| Compound | Symmetry | Theory | Mixing energy relative to AlAsO<sub>4</sub> and AlPO<sub>4</sub> in the I-4 structure [meV per atom] |
|---|---|---|---|
| Al<sub>4</sub>AsP<sub>3</sub>O<sub>16</sub> | I-4, no. 82 | GGA-PBE | 2.308 |